1. low-density amorphous InGaZnO4 (4.75 g/cm³), Zn atom (bonded to 4 O at 1.90 to 2.16 Å) (the higher in coupling of 2 such), melt-quench model no. 1, without defects: r2SCAN meta-GGA (remark: such values missed their lab check; a learned potential made the glass) ⁶⁷Zn quadrupole coupling C_Q (eQV_zz/h) 27.7 MHz, asymmetry parameter η of the electric field gradient tensor 0.62